PBEsol+DMFT run on Rh3CuAl4 in Pmmm finished: largest lasting moment of a d shell in the paramagnet = 0.052 μB, largest instantaneous moment of a d shell = 1.111 μB, mass enhancement of the quasiparticles = 1.062
DFT-r2SCAN run on Y2FeC2 in C2/m, -3% biaxial strain in the (001) plane finished: density of states within about 0.2 eV of the Fermi level = 0.547 states/eV per atom, spin polarisation near the Fermi level = -14.25 %, largest spin moment on one atom = 1.324 μB
DFT-r2SCAN run on In₃GaTe₃Se in Cm finished: lattice constant a = 14.26 Å, lattice constant b = 4.307 Å, lattice constant c = 7.417 Å, density = 6.497 g/cm³, mean distance to the nearest neighbour = 2.952 Å, β of the conventional cell = 100.7 °
MACE-MPA-0+D3(BJ) (machine-learned potential) run on In₄TeSeS₂ in P1 finished: volume = 29.9 Å³/atom
DFT-HSE06 run on La₅Nb₂O₁₂ in C2/m (remark: doubtful: the cell may not be fully relaxed) finished: density of states within about 0.4 eV of the Fermi level = 0.077 states/eV per atom
rVV10 run on C₁₀H₆B₂F₄N₄ in C2/m, under an applied pressure of 6 GPa finished: theoretical smallest direct gap = 3.435 eV
PET-OMat-S (machine-learned potential) run on V₁₂Ga₂SiGe in Fm3̄ finished: bulk modulus = 155 GPa
DFT-HSE06 run on ZrIrCuAl in P4̄3m finished: density of states within about 0.4 eV of the Fermi level = 0.439 states/eV per atom
DFT-r2SCAN run on V₃In in P4/mmm, lattice fixed to that of Nb₃In finished: mean distance to the nearest neighbour = 2.692 Å, mean distance from the V site to its first shell of neighbours = 2.925 Å
PET-OMat-S (machine-learned potential) run on Hf₂OsIn in P4/mmm finished: bulk modulus = 125 GPa
SevenNet-0 (machine-learned potential) run on U2Ni3Al in P63/mmc finished: volume = 15.3 Å³/atom
vdW-DF3-opt1 run on Y₄BiS₃ in I4/mmm finished: volume = 23.3 Å³/atom